Sc2Co2Ni15 in R-3m / r2SCAN / magnetic moment: 0.59 μB/atom
As3 Br1 Mn2 O6 in P2/c, monoclinic / r2SCAN+U+rVV10 / volume: 16.0 Å³/atom
Ac1 Bi6 Sr1 in P4/mmm, tetragonal / r2SCAN+rVV10 / shear modulus: 15 GPa / Young's modulus: 41 GPa
Ca2 O4 Ti1 in Pbam, orthorhombic / r2SCAN / density: 3.77 g/cm³ / energy above competing phases: 43 meV/atom / cohesive energy: 6.23 eV/atom
Hg4Te3Se in P-43m / r2SCAN / density: 7.72 g/cm³ / energy above competing phases: 10 meV/atom / cohesive energy: 1.60 eV/atom / states at Fermi level: 0.01 per eV per atom
SrCu2As2 in I4/mmm, (103) surface / r2SCAN+rVV10 / work function: 3.80 eV
Ge1 O8 Ti3 in C222, orthorhombic, (101) face / band alignment (HSE06, as a correction to r2SCAN) (remark: about 1.0 eV more on a face of like energy) / barrier for electrons from GaAs by HSE06: -0.41 eV / limiting barrier from GaAs by HSE06 at the most stable face: -0.41 eV
Cu15 Hg8 Re1 S8 Si8 Te24 in P1, triclinic / r2SCAN+rVV10 / magnetic moment: 0.00 μB/atom